Simulation summary

formula, space group, theory, result
MnCr2Ti3(PO4)6, "P1, No. 1", r2SCAN+U, Mn 3d PDOS per atom integrated over occupied states 5.2; mean energy of the filled manganese 3d states measured from the valence band edge -2.37 eV; Cr 3d PDOS per atom integrated over occupied states 4.3; mean energy of the filled chromium 3d states measured from the valence band edge -2.03 eV; Ti 3d PDOS per atom integrated over occupied states 1.9; mean energy of the filled titanium 3d states measured from the valence band edge -6.44 eV
CsHgPu2Cl8, "P2/m, No. 10", r2SCAN+rVV10, computed energy band gap 0.00 eV